Calculated properties

1. spinel Lu₂MgSe₄: r2SCAN+rVV10 static k value 11.9